Computed values

Compound  Symmetry  Case  Functional  Remark  Result
MoW$_{2}$Si$_{6}$  C222  -  DFT-PBE  -  mean atomic volume 13.6 Å^3/atom
Au$_{2}$Ti  I4/mmm  zirconium replacing titanium (ZrTi), 1 in 9  DFT-PBEsol  -  DOS near E$_{F}$ (about ±0.4 eV) 0.661 states/eV per atom; spin polarisation near the Fermi level 20.26 %; total spin moment m$_{s}$ of the cell 2.669 μB; max. atomic spin moment m$_{s}$ 0.311 μB
D0a Ni$_{3}$Nb  -  (100) surface, 4.3 Å film  DFT (LDA)  doubtful: it includes the strain energy of another functional's geometry  specific surface energy 2.82 J/m2
scheelite ZrGeO$_{4}$  -  (001) surface, 10.5 Å film  DFT-PBEsol  -  average distance from each atom to its closest neighbor 1.844 Å; film thickness (nucleus to nucleus) 9.692 Å; smallest interatomic separation 1.792 Å
ordered Ta$_{0.5}$Nb$_{0.5}$Al$_{3}$  C2/m  tin replacing aluminum (SnAl) (site 3 of 7), 4.17% Sn  DFT-PBEsol  -  length of lattice vector a 14.36 Å; cell length b 3.845 Å; unit-cell edge length c 9.384 Å; mean dopant-site bond length (CN = 12) 2.879 Å; change in average atomic volume 1.248 %
NiCo  R-3m  -  DFT-PBEsol  -  formation energy 0.01 eV atom⁻¹
Al$_{2}$CuRh  P4/mmm  (110) surface, 4.2 Å film  DFT (LDA)  doubtful: it includes the strain energy of another functional's geometry  specific surface energy 1.96 J/m2
Al$_{3}$Ni  R-3m  (11-20) surface, 7.1 Å film  DFT-PBEsol  -  specific surface energy 1.44 J/m2